Calculated properties

Within r2SCAN, LiBiTi2O6 (R3) (+2% biaxial strain in the (0001) plane, other dimensions held) (remark: doubtful) is found to have a m_h* (harmonic average over directions) of 2.608 m0. CaPbZrTiO₆ (Amm2) was studied in PBEsol (remark: doubtful), where its m_h* (harmonic average over directions) equals 1.701 m0.